| Formula | System | Method | Remark | Result |
|---|---|---|---|---|
| H interstitial near the Al₂O₃–Ge(001) interface | 0.2 Å into the Ge from interface 1, the upper (001) face of Ge against Al2O3, bonded to 1 O at charge +1, bonded to 1 Ge at charge -1 | HSE06 | one site in one model; a metastable level; not converged with the cell's size; this method missed its lab check | vertical level above valence band of Ge (charge 0 to -1) 0.28 eV; relaxation energy after the vertical transition (charge 0 to -1) 0.23 eV; mass-weighted displacement ΔQ between the charge states (0/-1) 3.5 amu^½ Å |
| oxygen vacancy near the GeO₂/Ge(001) interface | at a depth of 4.8 Å in amorphous GeO₂ from interface 1, 2-fold coordinated by Ge | HSE06 | one site in one model; one charge is only metastable; not converged with the cell's size; this method missed its lab check | vertical level above valence band of Ge (charge +2 to +1) 0.58 eV; relaxation energy after the vertical transition (charge +2 to +1) 1.92 eV; mass-weighted displacement ΔQ between the charge states (+2/+1) 5.7 amu^½ Å |